## Ag3In in I4/mmm, (100) surface, 4.2 Å film
PBEsol results
remark: doubtful
density of states within about 0.2 eV of the Fermi level: 0.306 states/eV per atom

## W2SSeTe2 in P3m1, neutral Se vacancy, 24-atom cell
r2SCAN+rVV10 results
mean outward shift of the defect site's first shell of neighbours: -0.046 Å
largest shift of a host atom: 0.052 Å

## cubic SnTi₃ in Pm-3m, No. 221, substitutional Pb on the Sn site, sublattice concentration 1/8
PBEsol results
density of states within about 0.4 eV of the Fermi level: 1.470 states/eV per atom

## tetragonal InZn₂Au₂ in I4/mmm, No. 139, substitutional Sn on the In site, sublattice concentration 1/5
PBEsol results
substitution energy: -0.03 eV